Calculated properties

Calculations on an O atom (in Cl2MoO; bonded to Mo) of the adsorbed product of the step O-H* + O-MoOCl3* → (O)2MoOCl2* + HCl (earlier: MoOCl4 binds at O-H and loses Cl as HCl) on amorphous SiO<sub>2</sub> with 4.1 OH groups/nm² (coverage 0.69 × 10¹⁴ cm⁻²) with r2SCAN on r2SCAN+rVV10 geometries (remark: one small patch, and a learned potential made the glass; the surface is metastable, as it has a lower form; the product may have lower forms) yield a Bader effective charge of oxygen in the ground state of -0.69 e, an atoms-in-molecules (AIM) charge on O with the core vacancy present and its charge counted of -0.45 e and a screening electrons gained by the adsorbate with the core hole (Bader count, which overstates charge transfer) of 0.38. With PBEsol ΔSCF on r2SCAN+rVV10 geometries, we obtain for a C atom (in C2H5; bonded to 2 H and C, and to Ga of the surface) of reacted ZnEt2 (split into C2H5Zn (on As) and C2H5 (on Ga)) on bare GaAs(110) (coverage 0.74 per nm²) (remark: not checked against measurements; other products may be lower) a core-level C 1s binding-energy shift (relative to C bonded to 2 H, C and Zn in gaseous ZnEt2) of -1.39 eV. Calculations on the reaction Ru(acac)* + O* → Ru* + CH3C(O)2CHC(CH3)O* on Ru(10-11) (acac: acetylacetonate) with harmonic transition-state theory on RPBE//rev-vdW-DF2 (remark: close to its periodic image, so may depend on the cell's size; the saddle is only one stage's, and another may be higher; the barrier may be too low, as DFT didn't follow the whole path; DFT didn't follow the whole path; the saddle is mainly another motion than the bond's breaking) yield a log10(k<sub>f</sub>/s⁻¹) at 200 °C, per site at unit coverages of -8.7, a log10(k<sub>f</sub>/s⁻¹) at 300 °C, per site at unit coverages of -5.0 and a log10(k<sub>f</sub>/s⁻¹) at 400 °C, per site at unit coverages of -2.5. With transition-state theory on r2SCAN+rVV10, we obtain for the reaction N-H* + ZrCl4 → N-ZrCl3* + HCl (first ligand exchange) on NH<sub>2</sub>/H-terminated Si(100)-(2×1) (one of each per dimer, all NH<sub>2</sub> on the same side of the dimer row) (lateral cell size 1.18 nm²) (remark: this method missed its lab check on barriers; a higher saddle may lie on the way; the products lie above the transition state) a log10(k<sub>f</sub>/s⁻¹) at 100 °C starting from the adsorbed pre-reaction complex of -2.6, a log10(k<sub>f</sub>/s⁻¹) at 200 °C starting from the adsorbed pre-reaction complex of 0.5, a log10(k<sub>f</sub>/s⁻¹) at 300 °C starting from the adsorbed pre-reaction complex of 2.5 and a log10(k<sub>f</sub>/s⁻¹) at 400 °C starting from the adsorbed pre-reaction complex of 4.0. With r2SCAN+rVV10, we obtain for the reaction OH* + AcOH → OAc* + H2O (AcOH = acetic acid) on amorphous MoO<sub>3</sub> with 4.1 OH/nm² (model of the native oxide on Mo) (slab cell with a surface area of 1.46 nm²) (remark: one patch of a glass that a learned potential made) a length of the Mo-O bond created by the reaction, measured in the product of 2.06 Å. With PBEsol, we obtain for a cobalt dopant on an aluminum site in titanium trialuminide (I4/mmm) (Wyckoff position 2b (Al), D0_22 phase) a μ_Co of the defect atom (local, > 0 if aligned with the cell moment) of 1.52 Bohr magnetons. Calculations on an aluminum dopant on a lanthanum site in hexagonal lanthana (charge -1, spin 1/2, about Cs symmetry, nucleus: La with 7 O at 2.34 to 2.88 Å, 3.74 Å from the atom with the most spin) with PBEsol on HSE06 geometries (remark: the cell is far too small for this state) yield an integrated spin magnetization in the atom's Voronoi volume of 0.100 electrons. Calculations on the reaction HF(g) → HF(surface, split or whole) on fluorinated monoclinic ZrO<sub>2</sub>(-111) (restructured, F-bearing) after a surface uptake of 3.0 HF nm⁻² (A = 1.33 nm² per surface cell) with rev-vdW-DF2//r2SCAN+rVV10 (remark: not checked against measurements; a rebuilt layer, which a real surface needn't reach) yield an integral reaction energy at this coverage, averaged from zero coverage of -0.78 eV and an average reaction energy from 1.5 per nm² to this coverage of -0.73 eV. Calculations on rutile TiO2 with 2 La for Ti and 1 O vacancy in 8 formula units (lowest arrangement found, (101) film clamped to the lattice of MoO2, space group P1, the ideal rutile cell's axes) with r2SCAN+rVV10 (remark: this method missed its lab check; the rutile cell is probably only metastable; the rutile cell is partly reconstructed; for one orientation of the dopants; r2SCAN+rVV10 missed a lab check of how strain shifts anatase's soft mode; undoped rutile TiO2 comes out much too soft) yield a frequency of the soft mode polarized along a of 164 cm⁻¹, an ω<sub>soft</sub> (E ∥ b) of 217 cm⁻¹, a frequency of the c-polarised soft phonon of 310 cm⁻¹, a fraction of the a-axis ionic permittivity due to the soft mode of 0.21, a b-axis soft-mode contribution normalized to the b-axis ionic dielectric constant of 0.11 and a c-axis soft-mode contribution normalized to the c-axis ionic dielectric constant of 0.12. With r2SCAN-D4//PBE0-D3(BJ), we obtain for the gas-phase reaction BiMe2(iPr) → BiMe2 + iPr (remark: not checked against measurements) a bond-breaking enthalpy at 298 K of 166.1 kJ mol⁻¹. Calculations on an O atom (bonded to 2 In and 2 Ga; to 1 In and 2 Ga without the defect; 2.58 Å from the defect) at an O vacancy holding one H (charge -1; as H on metal; the missing O was bonded to 3 In and 1 Ga; nearest metals In at 1.7 Å, Ga at 2.2 Å, In at 2.2 Å, Ga at 2.5 Å and Ga at 3.5 Å) in amorphous In-Ga mixed oxide with a molar In-to-Ga ratio of 2:1 with LAK on r2SCAN geometries (remark: such values missed their lab check; a learned potential made the glass; metals trap two of the electrons, and in HSE06 such forms are almost never as stable as charge +1; the sign means little, as η is near 1) yield a C_Q(¹⁷O) of 2.38 MHz. With DD-PBE0, we obtain for low-density a-InGaZnO<sub>4</sub> (5.24 g/cm³) with interstitial Cl (position occupied in the -1 charge state by chloride, with bond distances of 2.41 Å (Zn–Cl) and 2.63 Å (In–Cl), ε<sub>F</sub> at the CBM, Cl chemical potential taken from ½Cl<sub>2</sub>) (remark: a learned potential made the glass; not checked against measurements; one site in one model) a formation energy in charge state -1 of -1.77 eV. Calculations on NiCl<sub>2</sub>_ads + Al_ads → AlCl_ads + NiCl_ads on (Al,Ni)-terminated NiAl(110) with rev-vdW-DF2 (remark: this method missed its lab check; a lower minimum lies just before the saddle) yield an activation energy relative to the separately adsorbed reactants of 0.08 eV. Calculations on the reaction Co(CO)3(NO)(g) → Co(s) + 3 CO(g) + NO(g) with ωB97M-V with measured sublimation enthalpies (remark: this method missed its lab check) yield a ΔH<sub>r</sub> at 298 K of 0.49 eV. With transition-state theory on r2SCAN+rVV10, we obtain for the reaction Mo(CO)6 → Mo(CO)5* + CO* at a full inhibitor layer of 2,2,6,6-tetramethyl-3,5-heptanedione (enol) (bound by Hthd → C11H19O2* + ½ H2; 1.3 per nm²), less one molecule per cell, on clean molybdenum (110) surface (at a gas pressure of 10 Pa, in a 1.54 nm² simulation cell) (remark: not checked against measurements; from a constrained structure, not a true saddle; with estimated vibrations) a log10(net TOF / s⁻¹) at 150 °C, without competing reactions of 4.2, a log10(net TOF / s⁻¹) at 250 °C, without competing reactions of 4.1 and a log10(net TOF / s⁻¹) at 350 °C, without competing reactions of 4.0. Calculations on the reaction CNH2* → NH2* + C* on Al/Co-terminated CoAl(110) with RPBE//rev-vdW-DF2 yield a reaction barrier measured from the adsorbed reactant of 1.59 eV. Calculations on cation-deficient wurtzite ZnO with 4.17% of cation sites vacant to compensate Y on 8.33% of cation sites (fully relaxed, single Zn<sub>42</sub>Y<sub>4</sub>O<sub>48</sub> SQS) with LDA (remark: not checked against measurements) yield a static dielectric tensor component ε<sub>11</sub> = ε<sub>22</sub> at constant strain (3 ∥ c) of 11.53 and a static relative permittivity ε<sub>r</sub> along c at constant strain of 12.04. Calculations on B–O bond scission via acidic hydrolysis with H<sub>3</sub>O⁺(aq) in the B(OH)<sub>2</sub>–OSi(OH)<sub>3</sub> cluster model of borosilicate glass (no further explicit waters, etchant at 1 mol/L, associative path) with DLPNO-CCSD(T)/CBS//B3LYP-D4 plus ωB97M-V/SMD solvation (remark: this method missed its lab check; in ωB97M-V/SMD it lies below a neighboring minimum, so is no barrier from that side; with so few waters the separated reactants lie too high, so the etchant seems too reactive) yield a relative free energy of TS2 at 25 °C (B-O cleavage, separated reactants taken as zero) of 57.7 kJ mol⁻¹. With r²SCAN, we obtain for an In atom (bonded to 7 O; to 6 O without the defect; 3.34 Å from the defect) at an O vacancy holding two H (charge 0; as two H on metals; the missing O was bonded to 4 In; nearest metals In at 2.1 Å, In at 2.4 Å, In at 2.7 Å, In at 2.8 Å and In at 3.5 Å) in glassy In<sub>2</sub>O<sub>3</sub> (remark: not checked against measurements; a learned potential made the glass; includes a lasting rearrangement of the glass; with the core hole its sign may differ) an initial-state contribution to the In 1s binding energy shift from the average over In atoms in the defect-free film of 0.22 eV and an initial-state indium 1s core-electron binding energy minus that of the same atom without the defect of -0.09 eV. With transition-state theory on r2SCAN+rVV10, we obtain for the reaction Mo(NtBu)2(NMe2)2 → Mo(NtBu)(NMe2)2* + NtBu* (Mo(NtBu)2(NMe2)2 = bis(tert-butylimido)bis(dimethylamido)molybdenum) at a full inhibitor layer of bis(dimethylamino)dimethylsilane (bound by SiMe2(NMe2)2 → SiC4H12N* + C2H6N*; 1.3 per nm²) on clean tungsten (110) surface (at a gas pressure of 10 Pa, in a 1.48 nm² simulation cell) (remark: not checked against measurements; from a constrained structure, not a true saddle; the final products' energy is unknown; the inhibitors move aside, over an unknown barrier; with estimated vibrations) a log10(net TOF / s⁻¹) at 150 °C, without competing reactions of -52.7, a log10(net TOF / s⁻¹) at 250 °C, without competing reactions of -43.9 and a log10(net TOF / s⁻¹) at 350 °C, without competing reactions of -37.9. With LDA, we obtain for barium-doped HfO<sub>2</sub> in the polar Pca2_1 phase, Ba on 3.12% of cation sites with compensating V_O on 1.56% of O sites (-1% biaxially strained (001) film, disorder represented by a single Hf<sub>31</sub>BaO<sub>63</sub> SQS, concerted polarization flip along the tetragonal pathway) (remark: not checked against measurements) a ΔE<sub>sw</sub> (switching barrier) of 88.0 meV per formula unit, an energy difference between the reversed and initial states at fixed dopant positions of 53.5 meV per formula unit and a P<sub>s</sub> = ΔP/2 along the c axis of 53.0 μC cm⁻². Calculations on the reaction SiF2N(CH3)2* → SiFN(CH3)2* + F* on Si-terminated TaSi2(10-12) with harmonic transition-state theory on r2SCAN+rVV10//rev-vdW-DF2 (remark: the same calculation in rev-vdW-DF2 missed its lab check on barriers) yield a log₁₀ of the forward rate constant k<sub>f</sub> (s⁻¹) at 200 °C of -0.6, a log₁₀ of the forward rate constant k<sub>f</sub> (s⁻¹) at 300 °C of 1.8, a log₁₀ of the forward rate constant k<sub>f</sub> (s⁻¹) at 400 °C of 3.4 and a lg(k<sub>rev</sub>/s⁻¹) at 300 °C, site-normalised, unit coverages of 7.5. Calculations on the gas-phase dissociative electron attachment e⁻ + GeMe2(CF3) → GeMe2⁻ + CF3 with PBE0-D3(BJ)//ωB97X-D3(BJ) (remark: not checked against measurements) yield a thermochemical threshold at 0 K of 1.53 eV. With B2GP-PLYP-D3(BJ)//ωB97X-D3(BJ), we obtain for dissociative electron capture by gaseous Si<sub>3</sub>Cl<sub>8</sub> to form the Si(SiCl<sub>3</sub>)Cl<sub>2</sub>⁻ anion and neutral SiCl<sub>3</sub> (parent molecule: octachlorotrisilane) (remark: not checked against measurements) a thermochemical threshold at 0 K of 0.17 eV.